## Gd3NbO7(100)/La2Zr2O7(110)
r²SCAN+rVV10 with HSE06 band edges results
remark: 4f levels left out
valence band offset of the film with respect to the substrate: 0.269 eV
conduction band offset of the film with respect to the substrate: -1.02 eV

## Ti3O(10-10) contact to ZnSiN2(100)
r²SCAN+rVV10 with HSE06 band edges results
remark: this method failed a lab check: a barrier's change between two metals on one substrate
electron Schottky barrier: 1.53 eV
hole Schottky barrier: 3.35 eV

## BaTe(100)/Cu2ZnSnS4(001) junction, coincidence cell 2
r²SCAN+rVV10 results
work of separation W_sep: 0.660 J m⁻²
shortest film–substrate distance: 2.55 Å
interface dipole potential: -1.20 eV

## BeSe(110)/Ge(110), coincidence cell 2
r²SCAN+rVV10 with HSE06 band edges results
valence band offset of the film with respect to the substrate: -1.52 eV
conduction band offset of the film with respect to the substrate: 1.14 eV

## P42/mnm MgF2(101) on P42/mnm SnO2(100), fit 3
r²SCAN+rVV10 with HSE06 band edges results
valence band offset of the film with respect to the substrate: -2.43 eV
conduction band offset of the film with respect to the substrate: 4.34 eV

## AuI(001)/TiO2(100) [P4_2/mnm] junction
r²SCAN+rVV10 results
work of separation W_sep: 0.192 J m⁻²
shortest film–substrate distance: 3.05 Å
interface dipole potential: -0.397 eV

## Ir3Sb/a-Al2O3
DFT (r2SCAN) results
remark: a learned potential made the glass; this method failed a lab check: effective work function on HfO₂
EWF: 4.68 eV

## Ag(110)/Bi12SiO20(110) junction
r²SCAN+rVV10 results
remark: this method failed a lab check: work of separation
work of separation W_sep: 0.702 J m⁻²

## Li3P(0001)/HfO2(010) [Pbca]
r²SCAN+rVV10 with HSE06 band edges results
valence band offset of the film with respect to the substrate: 3.80 eV
conduction band offset of the film with respect to the substrate: -0.923 eV

## Bi(0001) coating on Nb2O5(111) (B-type pentoxide type)
r²SCAN+rVV10 results
vertical distance across the interface: 2.37 Å

## fcc Co(111) contact to cubic CdSe(110), coincidence cell 2
r²SCAN+rVV10 with HSE06 band edges results
remark: this method failed a lab check: a barrier's change between two metals on one substrate
electron Schottky barrier: -0.347 eV
hole Schottky barrier: 1.74 eV

## ML WSe2 in contact with NiTe2
r²SCAN+rVV10 results
ideal work of separation (unrelaxed): 0.295 J m⁻²
out-of-plane spacing between the 2D layer and the electrode: 3.56 Å
contact work function: 4.66 eV
vacuum level (VL) shift due to the added sheet: -0.109 eV

## Pb3O4(100)/Ba3As14(010)
r²SCAN+rVV10 with HSE06 band edges results
valence band offset of the film with respect to the substrate: -0.597 eV
conduction band offset of the film with respect to the substrate: -0.614 eV

## orthorhombic Hf4GaC2 in Cmcm, (130) face
DFT (r2SCAN) results
work function Φ: 3.9 eV

## ThCu2P2(0001)/AgBr(111) junction
r²SCAN+rVV10 results
work of separation W_sep: 1.01 J m⁻²
shortest film–substrate distance: 2.64 Å
interface dipole potential: -0.869 eV

## Pt3V/a-HfO2
DFT (r2SCAN) results
remark: a learned potential made the glass
vacuum work function of the electrode cleaved from the insulator: 4.75 eV
work of separation W_sep without relaxation: 2.09 J m⁻²